[r2SCAN] tetragonal TaIr5Ga4 (space group P4/mmm): Ir–Ga nearest-neighbor distance = 2.60 angstrom, Ta–Ir nearest-neighbor distance = 2.82 angstrom
[r2SCAN+rVV10] triclinic C16H12N2NiO5 (space group P-1): H–O nearest-neighbor distance = 0.98 angstrom, H–C nearest-neighbor distance = 1.08 angstrom, C–O nearest-neighbor distance = 1.26 angstrom, N–C nearest-neighbor distance = 1.32 angstrom, shortest C–C bond length = 1.33 angstrom, Ni–O nearest-neighbor distance = 2.01 angstrom
[r2SCAN+rVV10] Ta3Pd3Te14 (space group P21/m): Ta–Te nearest-neighbor distance = 2.65 angstrom, Pd–Te nearest-neighbor distance = 2.69 angstrom
[r2SCAN+U] FeSnF6 (space group C2/m): Sn–F nearest-neighbor distance = 1.96 angstrom, Fe–F nearest-neighbor distance = 2.01 angstrom
[r2SCAN] orthorhombic CsTl2F7 (space group Cmmm): Tl–F nearest-neighbor distance = 2.19 angstrom, Cs–F nearest-neighbor distance = 3.06 angstrom
[r2SCAN] tetragonal YRuRhSi2 (space group I-4m2): Rh–Si nearest-neighbor distance = 2.37 angstrom, Ru–Si nearest-neighbor distance = 2.37 angstrom, Y–Si nearest-neighbor distance = 3.16 angstrom
[r2SCAN] orthorhombic CaLaRhAu (space group Amm2): Rh–Au nearest-neighbor distance = 2.87 angstrom, La–Rh nearest-neighbor distance = 2.97 angstrom, Ca–Au nearest-neighbor distance = 3.00 angstrom
[r2SCAN+rVV10] trigonal CsEu2Cl6 (space group P-31m): Eu–Cl nearest-neighbor distance = 2.77 angstrom, Cs–Cl nearest-neighbor distance = 3.43 angstrom
[r2SCAN] tetragonal V5Ga2Si (space group I4/mcm): shortest Ga–Ga bond length = 2.43 angstrom, V–Ga nearest-neighbor distance = 2.48 angstrom, shortest V–V bond length = 2.48 angstrom, V–Si nearest-neighbor distance = 2.57 angstrom
[r2SCAN] V3W3Ge2 (space group R32): V–W nearest-neighbor distance = 2.42 angstrom, V–Ge nearest-neighbor distance = 2.66 angstrom
[r2SCAN] hexagonal TiGa6 (space group P63/mmc): shortest Ga–Ga bond length = 2.62 angstrom, Ti–Ga nearest-neighbor distance = 2.74 angstrom
[r2SCAN] tetragonal La5Sc4Si4 (space group I4/m): Sc–Si nearest-neighbor distance = 2.83 angstrom, La–Si nearest-neighbor distance = 3.23 angstrom